First-principles data

compound & system & theory & remark & formation energy per metal atom (reference: bulk metal) [eV] & E$_{bind}$ per atom, free-atom reference (positive = stable) [eV] \\
\hline
3-atom Zn cluster on the bare InP(110) surface & most stable configuration found, no reaction with the surface & r2SCAN+rVV10 & this method missed its lab check; may include a change of the surface itself & 0.51 & 1.17 \\
3-atom Re cluster on hydroxylated monoclinic HfO$_2$($\bar{1}$11), with 2.3 terminal OH and 2.3 bridging OH per nm² & lowest-energy isomer located, incl. any surface reaction & r2SCAN+rVV10 & this method missed its lab check; it reacts with the surface, and a lower structure may well be missing & 3.37 & 4.59 \\